First-principles data

Task: estimate the hybrid DFT (HSE06) result for trigonal Rb₂Sr₄PbBi₂ intermetallic (space group P3̄m1, no. 164).
Answer: calculated least direct gap 0.93 eV

Q: What does hybrid DFT (HSE06) give for tetragonal CsHfO₂F (space group P4/mmm, no. 123)?
A: The calculated least direct gap is 4.82 eV.